With r²SCAN, we obtain for tetragonal Ni$_2$PCl (P4mm) a DOS near E$_F$ (about ±0.4 eV) of 0.811 states/eV per atom.